Simulation summary

monoclinic Sr2ScIn3O8 (Cm); r2SCANh (remark: doubtful: it includes the strain energy of another functional's geometry); energy of mixing from SrSc2O4 and SrIn2O4 in the Cmcm structure: 7.932 meV/atom
SrScInO4 (Cmc21); r2SCAN+D3(BJ)-ATM (remark: doubtful: it includes the strain energy of another functional's geometry); energy of mixing from SrSc2O4 and SrIn2O4 in the Cmcm structure: 15.07 meV/atom